First-principles data

[HSE06] RbSc2TlSe4 [P-6m2]: enthalpy of formation = -1.62 eV/atom
[r2SCAN] Pb₄Po₃Te [Pm-3m]: enthalpy of formation = -0.40 eV/atom
[MACE-MPA-0 (machine-learned potential)] CeZnPO [R-3m]: enthalpy of formation = -1.90 eV/atom
[rMS-RPBEl] PbGeSi [P-3m1], on the lattice of SnGeSi: theoretical E_gap = 0.00 eV
[r2SCAN] B2 InRh, +1.5% biaxial strain in the (001) plane: density of electronic states g(E) within roughly 0.2 eV on either side of the Fermi level = 0.504 states/eV per atom, average Fermi velocity = 4.302 10⁵ m/s, E_strain = 1.002 meV atom⁻¹, average in-plane stress (tensile positive) = 1.958 GPa
[LDA] YAgF₄ [P4/mmm]: V/N = 13.3 Å^3/atom
[rVV10] C₁₁H₁₅CuCl₂N₂O₂ [P1], on the lattice of C11H15AuCl2N2O2 (remark: doubtful: the cell isn't fully relaxed): CBM effective mass = 5.94 m_0
[rVV10] C₂₆H₁₂Te₈ [P-1]: CBM effective mass = 2.01 m_0